Task: estimate the vdW-DF result for Sn5STe4 [R-3m] (+1% biaxial strain in the (10-10) plane).
Answer: theoretical bandgap 0.00 eV

Task: estimate the r²SCAN+D3(BJ) result for C14H20MnN2O10 [#2].
Answer: formation enthalpy -0.62 eV/atom

Task: estimate the DFT-LDA result for NiVSrAs2 [#119].
Answer: atomic volume 18.3 Å³ per atom

Task: estimate the DFT-LDA result for Pt3CuRh [#107] (remark: doubtful: it includes the strain energy of another functional's geometry).
Answer: formation enthalpy 0.05 eV/atom

Q: What does r²SCAN+SOC give for Sc3Au2Zn2In2 [Cm]?
A: The formation enthalpy is -0.62 eV/atom.

Q: What does HSE06 hybrid DFT give for Ag3NiIr2 [#12]?
A: The theoretical bandgap is 0.00 eV.

Task: estimate the DFT (PBEsol) result for MnNiSrGe2 [#119] (-1.5% biaxial strain parallel to (110)).
Answer: D(E) averaged from about 0.2 eV below to about 0.2 eV above EF 0.674 states/eV per atom, spin polarization near EF 9.51 %, highest spin magnetic moment among all atomic sites 2.676 μ_B, elastic strain energy 3.310 meV per atom and direction-averaged in-plane stress σip (positive for tension) -1.943 GPa

Task: estimate the DFT (PBEsol) result for CuRbC2 [#123].
Answer: strong-absorption edge at α = 10 × 10⁴ cm⁻¹ 2.112 eV, reflectivity R(λ = 589 nm) 20.99 %, refractive index at a wavelength of 589 nm 2.597, extinction coefficient k at 589 nm 0.459, refractive index at a wavelength of 193 nm 1.633 and extinction coefficient k at 193 nm 0.505

Task: estimate the PBEsol+D3 result for Rb2SBr4 [#139].
Answer: atomic volume 35.7 Å³ per atom

Q: What does DFT-LDA give for Sn3ZnO4 [#107] (remark: doubtful: it includes the strain energy of another functional's geometry)?
A: The formation enthalpy is -1.49 eV/atom.

Q: What does PET-MAD-S 1.6 (machine-learned potential) give for SrLa2Cu3Ag3 [P-62m] (+1.6% uniaxial strain along [11-20], other dimensions held)?
A: The elastic strain energy is 1.684 meV per atom and the longitudinal stress in uniaxial tension (+) or compression (−) is 1.507 GPa.

Q: What does HSE06 hybrid DFT give for brookite (TiO2) (+0.75% [100] uniaxial strain)?
A: The theoretical bandgap is 3.78 eV.
As measured, unstrained TiO2 (brookite, Pbca) has a band gap of 3.2 eV (approximate).

Q: What does HSE12s give for Bi2O2Te [#139] (shear strain of +4.5% between the [100] and [001] directions)?
A: The theoretical bandgap is 0.28 eV.

Q: What does revTPSS give for NbPt3 [P21/m] (at 10 GPa)?
A: The D(E) averaged from about 0.4 eV below to about 0.4 eV above EF is 0.501 states/eV per atom.

Q: What does DFT (PBEsol) give for Mg3Pb5S8 [R3m] (on the lattice of Mg3Cd5S8)?
A: The effective mass of electrons is 0.57 m₀.

Q: What does PET-OMAD-S (machine-learned potential) give for Cu2AuAsSe4 [#111]?
A: The lowest optical-branch frequency at the BZ center (negative for an imaginary mode) is 37.11 cm^-1.